Calculated properties

With HSE06 on r²SCAN geometries, we obtain for c-Ge (Fd-3m) at a substitutional Al doping level of 8.1×10²⁰ cm⁻³ (atomic fraction 1.85%) (neutral dopants in a periodic supercell, undoped r2SCAN lattice parameters, without SOC, CBM taken at L) (remark: this method missed its lab check; the band edge that is followed isn't the host's outermost in this method) a calculated doped-minus-undoped band gap difference using the host-like band edges of -0.043 eV.

Calculations on SiGe (F-43m) with Sb on 3.7% of the Ge sites (8.7×10²⁰ cm⁻³) (ordered alloy, periodic array of neutral dopants, at the undoped r2SCAN lattice, no spin-orbit coupling) with LAK on r²SCAN geometries (remark: the same calculation in HSE06 missed its lab check) yield a calculated doped-minus-undoped band gap difference using the host-like band edges of -0.015 eV.

With LAK on r²SCAN geometries, we obtain for heavily doped InAs (F-43m) with 3.7% substitution of As by Ge ([Ge] = 6.6×10²⁰ cm⁻³) (neutral dopant repeated periodically, cell clamped at the dopant-free r2SCAN+rVV10 lattice, SO coupling ignored) (remark: the same calculation in HSE06 missed its lab check) a calculated doped-minus-undoped band gap difference using the host-like band edges of -0.080 eV.

With HSE06 on r²SCAN geometries, we obtain for crystalline Si₃Ge (P-4m2) with 7.5×10²⁰ cm⁻³ of Te impurities at 2.08% Si-site occupancy (ordered alloy, periodic array of neutral dopants, site beside 2 Si and 2 Ge, at the undoped r2SCAN lattice, site symmetry mm2, no spin-orbit coupling) (remark: this method missed its lab check; another form is close in energy, and other methods may prefer it) a calculated doped-minus-undoped band gap difference using the host-like band edges of -0.042 eV.

Calculations on ZnO (P63mc) with Be on 6.25% of the Zn sites (2.6×10²¹ cm⁻³) (periodic array of neutral dopants, at the undoped r2SCAN lattice, no spin-orbit coupling) with r²SCAN (remark: the same calculation in HSE06 missed its lab check) yield a calculated doped-minus-undoped band gap difference using the host-like band edges of 0.116 eV.

With LAK on r²SCAN geometries, we obtain for crystalline Si₃Ge (P-4m2) with 3.8×10²⁰ cm⁻³ of Sb impurities at 3.12% Ge-site occupancy (ordered alloy supercell, periodic charge-neutral doping, pristine r2SCAN lattice constants, SOC not included) (remark: the same calculation in HSE06 missed its lab check) a calculated doped-minus-undoped band gap difference using the host-like band edges of -0.050 eV.

With HSE06 on r²SCAN geometries, we obtain for InGaZnO₄ (space group R3m) doped with 3.1×10²¹ cm⁻³ Y on 25% of the Ga sites (non-SOC calculation, crystal with distinct Ga and Zn layers, ordered array of charge-neutral dopants, undoped lattice constants from r2SCAN) (remark: this method missed its lab check) a calculated doped-minus-undoped band gap difference using the host-like band edges of 0.165 eV.

Calculations on 2H-MoTe2 (P63/mmc) with Nb on 12.5% of the Mo sites (1.6×10²¹ cm⁻³) (bulk layered crystal, periodic array of neutral dopants, at the undoped r2SCAN+rVV10 lattice, no spin-orbit coupling) with HSE06 on r²SCAN+rVV10 geometries (remark: this method missed its lab check) yield a calculated doped-minus-undoped band gap difference using the host-like band edges of -0.091 eV.

Calculations on ZnO (P63mc) with Mg on 6.25% of the Zn sites (2.6×10²¹ cm⁻³) (periodic array of neutral dopants, at the undoped r2SCAN lattice, no spin-orbit coupling) with LAK on r²SCAN geometries (remark: the same calculation in HSE06 missed its lab check) yield a calculated doped-minus-undoped band gap difference using the host-like band edges of 0.134 eV.

With LAK on r²SCAN geometries, we obtain for InGaZnO₄ (space group R3m) doped with 3.1×10²¹ cm⁻³ H on 6.25% of the O sites (crystal with Ga and Zn in separate layers, periodic array of neutral dopants, site beside 1 Ga and 3 Zn, at the undoped r2SCAN lattice, no spin-orbit coupling) (remark: the same calculation in HSE06 missed its lab check) a calculated doped-minus-undoped band gap difference using the host-like band edges of 0.651 eV.

Calculations on 4H-SiC (P63mc) with P on 2.78% of the Si sites (1.3×10²¹ cm⁻³) (periodic array of neutral dopants, site beside 4 C (quasi-cubic), at the undoped r2SCAN lattice, site symmetry 3m, no spin-orbit coupling) with HSE06 on r²SCAN geometries (remark: this method missed its lab check; another form is close in energy, and other methods may prefer it) yield a calculated doped-minus-undoped band gap difference using the host-like band edges of -0.041 eV.

Calculations on tantalum-doped 2H-MoTe₂ (P63/mmc) at a doping concentration of 1.6×10²¹ cm⁻³ (12.5% of Mo sites) (layered bulk crystal, periodic neutral dopants, pristine r2SCAN+rVV10 cell, no SOC) with HSE06 on r²SCAN+rVV10 geometries (remark: this method missed its lab check) yield a calculated doped-minus-undoped band gap difference using the host-like band edges of -0.091 eV.

With r²SCAN, we obtain for lutetium-doped In₂O₃ (Ia-3) with [Lu_In] = 1.9×10²¹ cm⁻³ (6.25% of that sublattice) (charge-neutral periodic doping, site bonded to 6 oxygen atoms, cell fixed to the undoped r2SCAN lattice, dopant site symmetry 2, no spin-orbit interaction) (remark: the same calculation in HSE06 missed its lab check; another form is close in energy, and other methods may prefer it) a calculated doped-minus-undoped band gap difference using the host-like band edges of 0.197 eV.

With r²SCAN, we obtain for InGaZnO₄ (space group R3m) doped with 3.1×10²¹ cm⁻³ Ca on 25% of the Zn sites (non-SOC calculation, crystal with distinct Ga and Zn layers, ordered array of charge-neutral dopants, undoped lattice constants from r2SCAN) (remark: the same calculation in HSE06 missed its lab check) a calculated doped-minus-undoped band gap difference using the host-like band edges of 0.410 eV.

Calculations on 3C-SiC (space group F-43m) with 0.926% of the Si atoms replaced by P (4.5×10²⁰ cm⁻³) (neutral dopants in a periodic supercell, undoped r2SCAN lattice parameters, without SOC) with TASK on r²SCAN geometries (remark: the same calculation in HSE06 missed its lab check) yield a calculated doped-minus-undoped band gap difference using the host-like band edges of -0.021 eV.

With r²SCAN, we obtain for R3m-structured InGaZnO₄ with 7.7×10²⁰ Zr atoms per cubic centimeter in place of 6.25% of its Ga atoms (non-SOC calculation, crystal with distinct Ga and Zn layers, ordered array of charge-neutral dopants, undoped lattice constants from r2SCAN) (remark: the same calculation in HSE06 missed its lab check) a calculated doped-minus-undoped band gap difference using the host-like band edges of 0.061 eV.

Calculations on F-43m 3C-SiC with Al impurities filling 3.12% of the Si sites (N_Al = 1.5×10²¹ cm⁻³) (neutral dopants in a periodic supercell, undoped r2SCAN lattice parameters, without SOC) with HSE06 on r²SCAN geometries (remark: this method missed its lab check) yield a calculated doped-minus-undoped band gap difference using the host-like band edges of -0.056 eV.

Calculations on c-Ge (Fd-3m) at a substitutional P doping level of 6.8×10²⁰ cm⁻³ (atomic fraction 1.56%) (neutral dopants in a periodic supercell, undoped r2SCAN lattice parameters, without SOC, CBM taken at L) with HSE06 on r²SCAN geometries (remark: this method missed its lab check; the band edge that is followed isn't the host's outermost in this method) yield a calculated doped-minus-undoped band gap difference using the host-like band edges of -0.046 eV.

With HSE06 on r²SCAN+rVV10 geometries, we obtain for 2H-MoS2 (P63/mmc) with Ta on 4.17% of the Mo sites (7.7×10²⁰ cm⁻³) (bulk layered crystal, periodic array of neutral dopants, at the undoped r2SCAN+rVV10 lattice, no spin-orbit coupling) (remark: this method missed its lab check) a calculated doped-minus-undoped band gap difference using the host-like band edges of -0.102 eV.

With HSE06 on r²SCAN+rVV10 geometries, we obtain for phosphorus-doped 2H-WSe₂ (P63/mmc) at a doping concentration of 2.0×10²¹ cm⁻³ (6.25% of Se sites) (layered bulk crystal, periodic neutral dopants, pristine r2SCAN+rVV10 cell, no SOC) (remark: this method missed its lab check) a calculated doped-minus-undoped band gap difference using the host-like band edges of -0.395 eV.

Calculations on heavily doped SiGe (F-43m) with 1.56% substitution of Ge by Tl ([Tl] = 3.7×10²⁰ cm⁻³) (ordered alloy supercell, periodic charge-neutral doping, pristine r2SCAN lattice constants, SOC not included) with r²SCAN (remark: the same calculation in HSE06 missed its lab check) yield a calculated doped-minus-undoped band gap difference using the host-like band edges of -0.106 eV.

Calculations on Si:As (Fd-3m, 3.12 at.% substitutional, N_As = 1.5×10²¹ cm⁻³) (neutral dopants in a periodic supercell, undoped r2SCAN lattice parameters, without SOC) with LAK on r²SCAN geometries (remark: the same calculation in HSE06 missed its lab check) yield a calculated doped-minus-undoped band gap difference using the host-like band edges of -0.013 eV.

Calculations on Si (Fd-3m) with N on 1.56% of the Si sites (7.7×10²⁰ cm⁻³) (periodic array of neutral dopants, at the undoped r2SCAN lattice, site symmetry 3m, no spin-orbit coupling) with HSE06 on r²SCAN geometries (remark: not checked against measurements; another form is close in energy, and other methods may prefer it; other states lie between the host-like edges) yield a calculated doped-minus-undoped band gap difference using the host-like band edges of -0.020 eV and a calculated HOMO–LUMO gap of the doped supercell over the sampled k-points of 0.679 eV.

With LAK on r²SCAN geometries, we obtain for β-Ga2O3 (C2/m) with Mo on 2.5% of the Ga sites (9.5×10²⁰ cm⁻³) (periodic array of neutral dopants, site beside 6 O, at the undoped r2SCAN lattice, no spin-orbit coupling) (remark: not checked against measurements; other states lie between the host-like edges) a calculated doped-minus-undoped band gap difference using the host-like band edges of 0.101 eV.